| Formula | Symmetry | System | Functional | Modulus of elasticity in shear [GPa] | Young's modulus [GPa] |
|---|---|---|---|---|---|
| BaSO3 | R3m | - | DFT-r2SCAN | 15 | 41 |
| UNi2Si2 | I4/mmm | - | DFT-r2SCAN | 76 | 194 |
| AgHgZn | I4mm | - | r2SCAN+rVV10 | 14 | 40 |
| ReSi | P-6m2 | - | DFT-r2SCAN | 146 | 367 |
| K4ZnMnV4O14 | P-4 | - | r2SCAN+U | 18 | 47 |
| Gd2W4O15 | P2_1/c | - | DFT-r2SCAN | 28 | 71 |
| HfTa23C12 | P3m1 | - | DFT-r2SCAN | 151 | 381 |
| NdZnSi | P-6m2 | - | DFT-r2SCAN | 69 | 163 |
| PtVO4 | Cmmm | - | r2SCAN+U | 113 | 296 |
| alpha-TiO | C2/m | - | DFT-r2SCAN | 122 | 305 |
| Ca4CdO5 | I4/m | - | DFT-r2SCAN | 75 | 186 |
| HfRu2Ir2Ga2Al | R3m | - | r2SCAN+rVV10 | 115 | 298 |
| Ag3Cd3Ga11Te20 | R3 | - | r2SCAN+rVV10 | 18 | 44 |
| K3Sr2P | P4/nmm | - | DFT-r2SCAN | 5 | 13 |
| HfTa2Sb | Cmcm | non-spin-polarized | DFT-r2SCAN | 52.6 | 143 |
| Mg2Hg | R-3m | - | DFT-r2SCAN | 20 | 51 |
| Sn2GeI6 | R-3 | - | r2SCAN+rVV10 | 8 | 21 |
| Li5Zn2Ni3In5O15 | Imm2 | - | DFT-r2SCAN | 75 | 190 |
| Sc3Ru3GeSi2 | P-62m | - | DFT-r2SCAN | 92 | 232 |
| Ca2OBr2 | P2_1/m | - | DFT-r2SCAN | 11 | 29 |
| Na2CuAs | Cmcm | - | DFT-r2SCAN | 21 | 53 |
| ordered Hg0.5Zn0.5Se0.5S0.5 | I2_12_12_1 | - | DFT-r2SCAN | 22 | 59 |
| ordered Ta0.5Nb0.5B2 | P6/mmm | - | DFT-r2SCAN | 208 | 509 |
| Ba3Th3Cu6Sb8 | R3 | - | r2SCAN+rVV10 | 45 | 111 |